ωB97M-V//ωB97X-D3(BJ) run on the gas-phase dissociation tBuSH⁻ (in loosely held pieces) → StBu + H⁻, parent molecule: tert-butanethiol (remark: not checked against measurements; the ion is at best metastable) finished: D(0 K) = 2.46 eV
r2SCAN+rVV10//rev-vdW-DF2 run on C2H4* → 2 CH2* on Al/Sc-terminated Al3Sc(111) (remark: not checked against measurements) finished: reaction energy E_rxn, non-interacting separate adsorbates = -0.67 eV